amorphous La2Si2O7, reaction La-O + HBr → La-Br + H-O of one molecule with one La-O bond, at one 2.52 Å bond picked as typical, with the attacked La bonded to 8 O, and the leaving O to 1 Si and 3 La at angles of 96°, 113° and 125° to the bond / PBE0-D3(BJ) on r2SCAN+rVV10 geometries (remark: a learned potential made the glass; the molecule falls apart with no barrier; the attacked bond doesn't fully break) / theoretical product-state energy gap of the cell at the Gamma point 6.31 eV
glassy phosphosilicate network of composition Si32P4O74 with 0.125 P atoms per Si, reaction P=O + HCl → P(Cl)-OH of one molecule with one P=O bond, selected typical bond: 1.45 Å, bonds from target P to O: 1.45, 1.57, 1.58 and 1.58 Å, coordination of the double-bond O: 1 P / r2SCAN+rVV10 (remark: the glass is a bond-switching model) / theoretical E_g(Γ) before the molecule arrives 5.48 eV / theoretical reactant-state energy gap of the cell at the Gamma point (molecule alongside) 5.51 eV / theoretical zone-centre energy gap of the cell at the reaction's saddle point 4.88 eV / theoretical product-state energy gap of the cell at the Gamma point 5.31 eV
non-crystalline GeSe, reaction Ge-Ge + H2 → Ge-H + H-Ge of one molecule with one Ge-Ge bond, one scissile bond of 2.65 Å chosen for a low-energy transition state, 2 Se and 2 Ge around the attacked Ge, 2 Se and 2 Ge around the leaving Ge at 92°, 114° and 116° to the scissile bond / PBE0-D3(BJ) on r2SCAN+rVV10 geometries (remark: a learned potential made the glass) / theoretical E_g(Γ) before the molecule arrives 1.99 eV / theoretical reactant-state energy gap of the cell at the Gamma point (molecule alongside) 1.98 eV / theoretical zone-centre energy gap of the cell at the reaction's saddle point 1.91 eV / theoretical product-state energy gap of the cell at the Gamma point 2.04 eV
non-crystalline Nb2O5, reaction Nb-O + NH3 → Nb-NH2 + H-O of one molecule with one Nb-O bond, single site chosen for a low-energy product: bond length 1.86 Å, Nb under attack with 5 O neighbors, departing O with 2 Nb neighbors and a bond angle of 110° / r2SCAN+rVV10 (remark: a learned potential made the glass; the attacked bond doesn't fully break) / theoretical zone-centre energy gap of the cell at the reaction's saddle point 3.03 eV / theoretical product-state energy gap of the cell at the Gamma point 3.00 eV
non-crystalline InGaZnO4, reaction Ga-O + H2O → Ga-OH + H-O of one molecule with one Ga-O bond, attack on Ga with 5 O ligands, at one bond of length 1.91 Å selected for a low TS, leaving O attached to 2 Ga and 1 In at 104° and 105° relative to the bond / PBE0-D3(BJ) on r2SCAN+rVV10 geometries (remark: a learned potential made the glass; a higher saddle may lie on the way) / theoretical zone-centre energy gap of the cell at the reaction's saddle point 3.33 eV
non-crystalline Ta2O5, reaction Ta-O + HCl → Ta-Cl + H-O of one molecule with one Ta-O bond, single site chosen for a low-energy product: bond length 1.92 Å, Ta under attack with 5 O neighbors, departing O with 2 Ta neighbors and a bond angle of 132° / PBE0-D3(BJ) on r2SCAN+rVV10 geometries (remark: a learned potential made the glass) / theoretical E_g(Γ) before the molecule arrives 5.52 eV
non-crystalline WO3, reaction W-O + H2O → W-OH + H-O of one molecule with one W-O bond, site selected as typical, W–O distance 1.94 Å, first shell of 6 O for the attacked W and 2 W for the leaving O, W–O–W = 121° / r2SCAN+rVV10 (remark: a learned potential made the glass; its cells are open ones, with large voids) / theoretical E_g(Γ) before the molecule arrives 2.59 eV / theoretical reactant-state energy gap of the cell at the Gamma point (molecule alongside) 2.53 eV / theoretical product-state energy gap of the cell at the Gamma point 2.76 eV
non-crystalline As2Se3, reaction Se-Se + HCl → Se-Cl + H-Se of one molecule with one Se-Se bond, at a single 2.36 Å bond chosen to give a low transition state, with the attacked Se bonded to 1 Se and 1 As and the departing Se bonded to 1 Se and 1 As at 99° to the bond / r2SCAN+rVV10 (remark: a learned potential made the glass; the highest of 2 saddles; a higher saddle may lie on the way) / theoretical zone-centre energy gap of the cell at the reaction's saddle point 1.29 eV
non-crystalline TiO2, reaction Ti-O + CH3OH → Ti-OCH3 + H-O of one molecule with one Ti-O bond, single site chosen for a low-energy product: bond length 1.93 Å, Ti under attack with 5 O neighbors, departing O with 2 Ti neighbors and a bond angle of 155° / PBE0-D3(BJ) on r2SCAN+rVV10 geometries (remark: a learned potential made the glass) / theoretical E_g(Γ) before the molecule arrives 4.97 eV / theoretical reactant-state energy gap of the cell at the Gamma point (molecule alongside) 4.78 eV
non-crystalline GeS2, reaction S-S + CH3OH → S-OCH3 + H-S of one molecule with one S-S bond, at one 2.06 Å bond picked for a low product, with the attacked S bonded to 1 S and 1 Ge, and the leaving S to 1 S and 1 Ge at an angle of 95° to the bond / PBE0-D3(BJ) on r2SCAN+rVV10 geometries (remark: a learned potential made the glass) / theoretical E_g(Γ) before the molecule arrives 3.00 eV / theoretical reactant-state energy gap of the cell at the Gamma point (molecule alongside) 3.08 eV / theoretical product-state energy gap of the cell at the Gamma point 3.09 eV
amorphous Si2N2O, reaction Si-N + CH3OH → Si-OCH3 + H-N of one molecule with one Si-N bond, at one 1.72 Å bond picked as typical, with the attacked Si bonded to 4 N, and the leaving N to 3 Si at angles of 118° and 128° to the bond / PBE0-D3(BJ) on r2SCAN+rVV10 geometries (remark: a learned potential made the glass; the attacked bond doesn't fully break) / theoretical zone-centre energy gap of the cell at the reaction's saddle point 5.02 eV / theoretical product-state energy gap of the cell at the Gamma point 5.02 eV
sp²-bonded amorphous phase of BN, reaction B-N + HCl → B-Cl + H-N of one molecule with one B-N bond, attack on B bonded to 3 N, cleaving one typical 1.47 Å bond to N that links 3 B, at 110° and 122° to that bond / PBE0-D3(BJ) on r2SCAN+rVV10 geometries (remark: the glass is a bond-switching model; the molecule splits at another bond first) / theoretical product-state energy gap of the cell at the Gamma point 4.24 eV